We ran r2SCAN molecular dynamics on one impact of a neutral 25 eV Kr atom on amorphous SiO$_2$ with fluorine, reconstructed (incidence normal to the surface, impact site 0.1 Å from the uppermost Si atom, passing 0.89 Å from F sitting 0.8 Å above the top and 0.10 Å from Si sitting 0.4 Å below the top, target at 0 K) (remark: not checked against measurements; one trajectory, not a mean; a learned potential made the glass) and found that its polar emission angle of reflected krypton, measured from the target normal is 36 ° and its angle between the incoming and outgoing velocity vectors of the reflected krypton is 144 °.